Simulation summary

DFT (r2SCAN) predicts that Au₂CoGa₂ in P3m1 (remark: doubtful; without LO-TO splitting) has a maximum zone-center phonon frequency (no LO-TO splitting) of 230 cm-1.
DFT (PBEsol) predicts that Y3PdNiCuIn3 in P-6 (remark: without LO-TO splitting) has a maximum zone-center phonon frequency (no LO-TO splitting) of 197 cm-1.